Simulation summary

Crystal; Symmetry; Theory; Lowest photon energy with direct absorption coefficient α_dir ≥ 1 μm⁻¹ [eV]; Calculated absorption onset energy minus bandgap [eV]; Lowest photon energy with direct absorption coefficient α_dir ≥ 10 μm⁻¹ [eV]; Direct-transition absorption coefficient α(589 nm) [per μm]; Ideal solar cell efficiency for a 0.5 μm thick absorber with direct absorption only [%]
orthorhombic sodium lithium tin bromide NaLiSnBr4; Imma; r2SCAN+rVV10 shifted to the HSE06 gap; 3.60; 0.26; 3.83; 0.00; 0.8
triclinic Cu2Co(AsO4)2; P-1; r2SCAN+U shifted to the HSE06 gap; 3.61; 0.20; 3.83; 0.00; 0.8